DFT results

## Rb2Li2ThO4 [C2/m], +0.75% biaxial strain in the (010) plane
PBEsol results
strain energy per atom: 0.683 meV/atom
average in-plane stress (tensile positive): 0.905 GPa

## ordered In0.5Al0.5Sb [P-4m2], +2% biaxial strain in the (001) plane
mBEEF results
strain energy per atom: 5.435 meV/atom
average in-plane stress (tensile positive): 1.368 GPa

## 1T-PdTe2, -0.75% uniaxial strain along [0001]
PET-OMat-S (machine-learned potential) results
strain energy per atom: 0.151 meV/atom
uniaxial stress σ (positive in tension): -0.353 GPa

## AlB2P2As [I-4m2], +2% biaxial strain in the (001) plane, other dimensions held
AM05 results
strain energy per atom: 10.10 meV/atom
average in-plane stress (tensile positive): 5.180 GPa